Calculated properties

BiSnK (P6$_{3}$mc, No. 186) | HSE06 | calculated E$_{g}$ (direct): 0.26 eV | ρ$_{calc}$: 5.21 g cm⁻³ | energy relative to competing phases: -22 meV atom⁻¹
Ti6OsPt (Pm-3) | PBE | enthalpy of formation: -0.5 eV/atom